Calculated properties

compound; case; theory; remark; integrated IR absorption intensity per cell, polarised along the surface normal [km/mol]
OH-terminated α-cristobalite SiO₂(101) with 4.9 single Si-OH groups per nm²; "band of the scissor of CH2 bonded to two C (mixed with the bend of CH bonded to two C and Ir; C-C stretch of CH bonded to two C and Ir; 5 modes per cell) at the reacting site after the step O-H* + Ir(EtCp)(cod) → O-Ir(cod)* + EtCpH (cod = 1,5-cyclooctadiene), slab model with a cell area of 1.6 nm²"; DFT (PBEsol); "not checked against measurements; another conformer than in r2SCAN+rVV10; the product may have lower forms"; 8.4